First-principles data

[r²SCAN+D4] GaSbPo2 (#166), (10-14) surface: surface energy = 0.32 J/m²
[r²SCAN+rVV10] BiHfCl7 (Pmc21), (211) surface: surface energy = 0.18 J/m²
[r²SCAN+rVV10] Sn5In3Li3 (#111), (1 0 1) surface: surface energy = 0.65 J/m²
[r²SCAN] Sc2SbSe (#59), (1 0 1) surface: surface energy = 0.86 J/m²
[r²SCAN] Y2ScBi2Te (P63/mmc), (20-21) surface: surface energy = 0.78 J/m²
[r²SCAN] larnite (Ca2SiO4), (1 0 -1) surface: surface energy = 1.02 J/m²
[r²SCAN] Fe2GeO5 (#2), (0 1 0) surface: surface energy = 0.80 J/m²
[r²SCAN] Be2CO4 (#122), (3 1 0) surface: surface energy = 0.97 J/m²